Calculated properties

compound & space group & method & formation energy [eV/atom] \\
\hline
Mn2Fe4CdSn & R-3m & PBE & 0.29 \\